Calculated properties

We ran optB86b-vdW on ordered Ge₀.₇₅Si₀.₂₅S₂ (P4̄, no. 81) and found that its volume is 23.1 Å³ per atom.
When Cs₂RbHf₃Ge₃SbO₁₆ (Cc, no. 9) is calculated with r2SCANh, the magnetic moment is 0.00 μB per atom.
We ran r2SCAN+U on orthorhombic SrCuO₂ and found that its volume is 14.3 Å³ per atom.
We ran HSE06 on Zn₁₃Sb₈As₂ (C2, no. 5) and found that its calculated least direct gap is 0.54 eV.
When Y2Ag7O2Br7Cl2 (I4/mmm) is calculated with Meep, on r2SCAN with the gap of HSE06, the wire-grid extinction ratio at 193 nm is 58.7 dB and the wire-grid transmittance at 193 nm is 28 %.
When monocalcium gallate (Pna2₁, no. 33) is calculated with r2SCANh, of the electrons alone, at long wavelengths, the birefringence is 0.041 and the refractive index is 1.777. Measurements on CaGa2O4 (phase not stated) find a refractive index of 1.751 (at 589 nm, least principal value).
When PbCuScS₃ (Cmcm, no. 63) is calculated with r2SCAN, the magnetic moment is 0.00 μB per atom.
We ran r2SCAN+rVV10 on Cu₃HfTe₃I (R3m, no. 160) and found that its magnetic moment is 0.00 μB per atom.